Simulation summary

Crystal; Space group; Functional; Density of states within about 0.2 eV of the Fermi energy [states/eV per atom]; Spin polarization P close to the Fermi level [%]; Largest single-site spin moment (m_max) [μ_B]
TaVS₂Se₂; P3m1; PBE+D3(BJ); 0.600; -19.21; 0.806